Simulation summary

At the B3LYP-D4/C-PCM with 12 explicit outer waters level, [TeO(OH)₂(H₂O)₂] in water (square pyramidal, singlet) shows a Te–oxo bond length (avg.) of 1.881 Å, a mean Te–O(hydroxo) distance of 1.993 Å, a mean Te–O(H2O) bond length of 2.673 Å, a hydrogen-bond number NHB (donor: solute, acceptor: outer waters) of 6 and a number of H-bonds accepted by the solute from the outer waters of 5.